Calculated properties

r2SCAN meta-GGA gives Pt₄Ta(110) [I4/m, tetragonal] (13.3 Å thick layer) a mean distance to the closest neighbouring atom of 2.714 angstrom, a height difference between the highest and lowest nuclei in the film of 12.12 angstrom and a shortest interatomic distance of 2.668 angstrom.
r2SCAN meta-GGA gives As substituting for S (site 1 of 3) in hexagonal Ga2S3 [P61] (1 in 18) a total spin moment ms of the cell of 1 μB and a largest single-site spin moment (m_max) of 0.349 μB.